Crystal; Symmetry; System; Method; Remark; Result
orthorhombic LuGaO3(1 0 0) slab; -; 8.3-Å-thick slab; DFT-r2SCAN; -; computed bandgap energy 3.0 eV
Cr1 V11(0 1 0) slab; Cmmm; 18.8-Å-thick slab; r2SCAN+rVV10; -; workfunction 5.0 eV
Mg2GaGe; P21/m; neutral Ga interstitial, 32-atom cell, from the pure elements; r2SCAN+rVV10; doubtful: it includes the strain energy of another functional's geometry; E_f 1.4 eV
Li8NbO6; R-3; N substituting for O, 8.33% N; DFT-PBEsol; -; DOS near EF (about ±0.4 eV) 0.286 states/eV per atom
O9 Pb3 Ti1 Zr2; P3m1; neutral lead monovacancy (site 1 of 3), calculated in a cell of 30 atoms; r2SCAN+rVV10; doubtful: the moment doesn't fit the electron count, so bands are partly filled on this k-mesh; "net spin magnetic moment per cell 1.879 Bohr magnetons; largest on-site spin moment 0.230 Bohr magnetons"
B2 Mo2 Ta1; P4/mbm; -; DFT-PBEsol; -; E_form -0.5 eV atom⁻¹
Fe1 Sb5 Zr10; C2; -; HSE12s; doubtful: the cells may be in different spin or electronic states, so their differences needn't come from the stated change; spin polarization near EF -6.61 %
Fe2 O5 Zr1; Cmcm; neutral oxygen self-interstitial, 48-atom cell, chemical potentials of the pure elements; DFT-PBEsol; -; E_f 0.6 eV
Ge3 La1; R-3m; silicon dopant on a germanium site (12-fold site), 2.78% Si doping; DFT-PBEsol; doubtful; DOS near EF (about ±0.4 eV) 0.484 states/eV per atom
Al1 As3 B1 Ga1(0 1 0) slab; Imm2; 11.3-Å-thick slab; DFT-HSE06; -; ionisation energy 5.1 eV
Cu2 Ge1 Se1 Te2; Cm; zinc dopant on a copper site, 1 out of 12; r2SCAN+rVV10; -; computed HOMO-LUMO gap 0.000 eV
ordered Hf0.5Ti0.5C; -; (100)-cut slab, thickness ≈ 10 Å, indexed as {110} in the underlying cubic cell; DFT-HSE06; -; workfunction 3.5 eV